formula; space group; case; functional; remark; result
wurtzite BeO; P63mc; B on Be's site next to interstitial H, charge -4, C1 symmetry; PBEsol at r²SCAN's lattice; the structure may be metastable in r2SCAN; length of the defect's B-H bond 1.174 angstrom
zinc-blende AsGa; F4̄3m; boron replacing gallium complexed with an interstitial hydrogen atom (B_Ga–Hᵢ), trigonal C_3v center, charge q = -1; HSE06 at r²SCAN's lattice; -; d(B–H) at the defect (64-atom host supercell, 1 k-point) 1.208 angstrom